Q: What does B3LYP-D4/C-PCM give for the third intermediate of the wet etch of SiO₂ by aqueous OH⁻, for cleavage of the Si-O bond of the cluster Si(OH)₂F-OSiH₃ (6 further explicit waters, etchant at 1 mol/L, associative path; at this point: adduct)?
A: The Si–O(leaving group) distance is 1.775 angstrom.

Q: What does B3LYP-D4/C-PCM give for the second intermediate in the aqueous cleavage of the Si-O bond of SiF3-OAl(OH)2(H2O) (a cluster model of a silicate of Al) by HF (3 further explicit waters, etchant at 1 mol/L, associative path; at this point: adduct)?
A: The Si–O(leaving group) distance is 1.701 angstrom.

Task: estimate the B3LYP-D4/C-PCM result for the first transition state in the aqueous cleavage of the Si-O bond of SiF-O at a corner of the cube Si8O12, whose other corners bear H (a cluster model of SiO2) by HF2⁻ (3 further explicit waters, etchant at 1 mol/L, associative path; at this point: Si-F forms).
Answer: Si–O(leaving group) distance 1.625 angstrom, magnitude of the unstable-mode frequency 144 cm⁻¹, r(Si–F, forming) 2.133 angstrom and entering group–reaction centre–leaving group angle 82 °

Q: What does B3LYP-D4/C-PCM give for the first transition state in the aqueous cleavage of the Si-O bond of SiF-O at a corner of the cube Si8O12, whose other corners bear H (a cluster model of SiO2) by acid hydrolysis with H3O⁺ (3 further explicit waters, etchant at 1 mol/L, associative path; at this point: Si-O forms)?
A: The Si–O(leaving group) distance is 1.693 angstrom, the magnitude of the unstable-mode frequency is 125 cm⁻¹, the r(Si–O, forming) is 2.256 angstrom and the entering group–reaction centre–leaving group angle is 172 °.

Q: What does B3LYP-D4/C-PCM give for the third intermediate in the aqueous cleavage of the Si-O bond of Si(OSi(OH)3)F2-OSi(OH)3 (a cluster model of SiO2) by acid hydrolysis with H3O⁺ (3 further explicit waters, etchant at 1 mol/L, associative path; at this point: adduct)?
A: The Si–O(leaving group) distance is 1.974 angstrom.

Task: estimate the B3LYP-D4/C-PCM result for the second transition state in the aqueous cleavage of the Si-O bond of Si(OH)2F-OSiH3 (a cluster model of SiO2) by water (2 further explicit waters, in pure water, associative path; at this point: H transfer).
Answer: Si–O(leaving group) distance 1.727 angstrom and magnitude of the unstable-mode frequency 422 cm⁻¹

Task: estimate the B3LYP-D4/C-PCM result for the third intermediate along the aqueous HF etching pathway of SiO₂, modeled as Si-O bond cleavage in the SiF₃-OSi(OH)₃ cluster (6 further explicit waters, etchant at 1 mol/L, associative path; at this point: adduct).
Answer: Si–O(leaving group) distance 1.906 angstrom

Q: What does B3LYP-D4/C-PCM give for the third intermediate in the aqueous cleavage of the Si-O bond of Si(OSiH3)F2-OSiH3 (a cluster model of SiO2) by water (2 further explicit waters, in pure water, associative path; at this point: adduct)?
A: The Si–O(leaving group) distance is 1.877 angstrom.